Computed values

crystal & space group & system & functional & remark & result \\
\hline
SrYIr4 & F-43m & on the lattice of CaYIr4 & N12-SX & - & mean density of states in a window of roughly ±0.2 eV centred on E$_{F}$ 0.623 states/eV per atom \\
NiAuIn intermetallic & Imma & uniaxially strained by +3% along [010], zero transverse strain & HISS+SOC & - & mean density of states in a window of roughly ±0.2 eV centred on E$_{F}$ 0.319 states/eV per atom; E$_{strained}$ − E$_{unstrained}$ 6.515 meV per atom; uniaxial stress (tension positive) 3.781 GPa \\
Ti2VPt & P4/mmm & on the lattice of Hf2VPt & LDA & - & mean density of states in a window of roughly ±0.2 eV centred on E$_{F}$ 1.126 states/eV per atom; ⟨v$_{F}$⟩ 3.101 10⁵ m/s \\
AgPtCu intermetallic & P4/nmm & - & LDA & - & mean density of states in a window of roughly ±0.2 eV centred on E$_{F}$ 0.382 states/eV per atom \\
InGa$_{2}$BSb$_{4}$ & Pm & (001) in-plane biaxial strain of +3% & WC & doubtful: the average over energy may be far from the value at the Fermi level itself, and can even change the other way & mean density of states in a window of roughly ±0.2 eV centred on E$_{F}$ 0.068 states/eV per atom \\
titanium gallium nitride Ti$_{7}$GaN$_{2}$ & Fm-3m & - & PBEsol & - & mean density of states in a window of roughly ±0.2 eV centred on E$_{F}$ 0.998 states/eV per atom; VRH shear modulus G 78.93 GPa; E$_{VRH}$ 205.9 GPa; elastic tensor component C$_{11}$ 294.1 GPa; elastic tensor component C$_{12}$ 116.2 GPa; elastic tensor component C$_{44}$ 72.88 GPa \\
BaMgIn3 & I-4m2 & +1% biaxial strain in the (001) plane, other dimensions held & r2SCAN-L & - & mean density of states in a window of roughly ±0.2 eV centred on E$_{F}$ 0.345 states/eV per atom; mean in-plane stress σ$_{∥}$ (positive = tensile) 0.828 GPa \\
LaPd4Au & Cmmm & - & r2SCAN-L & - & mean density of states in a window of roughly ±0.2 eV centred on E$_{F}$ 0.488 states/eV per atom \\
CaNb$_{2}$Ir$_{2}$ intermetallic & I4/mmm & - & LDA & - & mean density of states in a window of roughly ±0.2 eV centred on E$_{F}$ 0.539 states/eV per atom \\
PdAgO2 & P63/mmc & - & MS1 & - & mean density of states in a window of roughly ±0.2 eV centred on E$_{F}$ 0.702 states/eV per atom \\
CsCl-type RhZr & - & - & PBEsol & - & mean density of states in a window of roughly ±0.2 eV centred on E$_{F}$ 0.928 states/eV per atom; ⟨v$_{F}$⟩ 5.622 10⁵ m/s \\
TaTi$_{3}$Mo$_{4}$ intermetallic & Pmmm & - & rSCAN & - & mean density of states in a window of roughly ±0.2 eV centred on E$_{F}$ 1.467 states/eV per atom \\
Zr$_{2}$TiCu intermetallic & P4/mmm & (100) in-plane biaxial strain of +2% & PBEsol & - & mean density of states in a window of roughly ±0.2 eV centred on E$_{F}$ 0.792 states/eV per atom; ⟨v$_{F}$⟩ 2.870 10⁵ m/s; E$_{strained}$ − E$_{unstrained}$ 8.741 meV per atom; mean in-plane stress σ$_{∥}$ (positive = tensile) 3.788 GPa \\
TiAu$_{4}$ intermetallic & I4/m & - & PBEsol & - & mean density of states in a window of roughly ±0.2 eV centred on E$_{F}$ 0.685 states/eV per atom \\
Ti$_{2}$ZrMo$_{2}$ intermetallic & R-3m & - & HSE06 & - & mean density of states in a window of roughly ±0.2 eV centred on E$_{F}$ 0.705 states/eV per atom \\
In$_{4}$AlN$_{4}$Sb & R3m & - & HSE06 & - & mean density of states in a window of roughly ±0.2 eV centred on E$_{F}$ 0.086 states/eV per atom \\
MnPtNi$_{4}$ intermetallic & Cmmm & ε_[100] = +1.5%, uniaxial & HSE06 & - & mean density of states in a window of roughly ±0.2 eV centred on E$_{F}$ 0.293 states/eV per atom; spin polarisation near the Fermi level -27.89 %; maximum spin magnetic moment on a single atom 4.177 μB; E$_{strained}$ − E$_{unstrained}$ 1.177 meV per atom; uniaxial stress (tension positive) 1.892 GPa \\
CrB-type YGe & - & (001) in-plane biaxial strain of -0.8% & HSE06 & - & mean density of states in a window of roughly ±0.2 eV centred on E$_{F}$ 0.400 states/eV per atom; ⟨v$_{F}$⟩ 5.674 10⁵ m/s; E$_{strained}$ − E$_{unstrained}$ 1.744 meV per atom; mean in-plane stress σ$_{∥}$ (positive = tensile) -1.608 GPa \\
Y$_{2}$NiAg intermetallic & Amm2 & - & r2SCAN+rVV10 & - & mean density of states in a window of roughly ±0.2 eV centred on E$_{F}$ 0.627 states/eV per atom; ⟨v$_{F}$⟩ 4.149 10⁵ m/s \\
Pt$_{3}$Al intermetallic & Pm-3m & (001) in-plane biaxial strain of -1.2% & MS2 & - & mean density of states in a window of roughly ±0.2 eV centred on E$_{F}$ 0.638 states/eV per atom; ⟨v$_{F}$⟩ 3.835 10⁵ m/s \\
cubic perovskite BaMoO3 & Pm-3m & -1% uniaxial strain along [001] & HSE12s & - & mean density of states in a window of roughly ±0.2 eV centred on E$_{F}$ 0.327 states/eV per atom; E$_{strained}$ − E$_{unstrained}$ -0.209 meV per atom; uniaxial stress (tension positive) -0.595 GPa \\
zirconium titanium silicide ZrTiSi$_{2}$ & Amm2 & - & HISS & - & mean density of states in a window of roughly ±0.2 eV centred on E$_{F}$ 0.246 states/eV per atom; ⟨v$_{F}$⟩ 4.477 10⁵ m/s \\
MoNi & Pmma & - & optB88-vdW & - & mean density of states in a window of roughly ±0.2 eV centred on E$_{F}$ 0.928 states/eV per atom \\
Nb$_{4}$Pd intermetallic & Fmmm & - & HSE06 & - & mean density of states in a window of roughly ±0.2 eV centred on E$_{F}$ 0.875 states/eV per atom \\